Computed values

Ga3AlN3P (No. 156) was studied in r2SCAN+D3(BJ), where its density of states N(E) averaged over approximately EF ± 0.2 eV equals 0.055 states/eV per atom. intermetallic CuCo7 (No. 123) was studied in PBE, where its volume equals 11.0 A^3/atom. Within GLLB-SC, yttrium scandium indium nitride (YScInN3) (No. 12) (at 4 GPa) is found to have a theoretical electronic band gap of 2.74 eV. SrCu2PbSe4 (Ama2) was studied in PBE, where its density of states N(E) averaged over approximately EF ± 0.4 eV equals 0.511 states/eV per atom. Ta2NbVO10 (Pm) was studied in GLLB-SC (remark: doubtful), where its orientationally averaged effective hole mass (harmonic average) equals 2.840 m₀. Within revTPSS, SnSi5C6 (No. 146) is found to have a theoretical direct gap Eg,dir of 2.470 eV. yttrium indium gallium oxide (Y2InGaO6) (No. 187) was studied in r²SCAN, where its heat of formation equals -2.91 eV per atom. Ga5PAs4 (No. 82) (+0.75% biaxial strain in the (001) plane) was studied in PBE, where its E(ε) − E(0) equals 0.877 meV per atom and its average in-plane stress (tensile positive) equals 0.816 GPa. Within PBEsol, a sheet of BiSbTe3 (+0.8% biaxial strain in its plane) is found to have a VBM depth below vacuum of 5.18 eV. CuBO2 (No. 14) was studied in HSE06, where its theoretical electronic band gap equals 3.14 eV. barium strontium copper oxide (BaSrCu2O4) (No. 38) was studied in revTPSS, where its density of states N(E) averaged over approximately EF ± 0.2 eV equals 0.178 states/eV per atom. Within GW (G₀W₀@LDA), NaCl-type barium telluride is found to have a theoretical electronic band gap of 2.48 eV. Within GFN1-xTB (tight binding), gallium aluminum phosphide (GaAl4P5) (No. 160) (+3% biaxial strain in the (0001) plane) is found to have a volume of 22.6 A^3/atom. Within PBE, inverse spinel MgGa2O4 (Imma) (+1.5% uniaxial strain along [001]) (remark: doubtful: the differences between the cells may be largely numerical noise or rounding) is found to have an orientationally averaged effective hole mass (harmonic average) of 0.870 m₀. Within rev-vdW-DF2, Mo4SeTe7 (P3m1) (+1.5% biaxial strain in the (0001) plane) (remark: doubtful) is found to have an E(ε) − E(0) of 5.083 meV per atom. Within PBE+D3(BJ), HfSSe (P3m1) (remark: without LO-TO splitting) is found to have a maximum zone-center phonon frequency (no LO-TO splitting) of 304 cm⁻¹.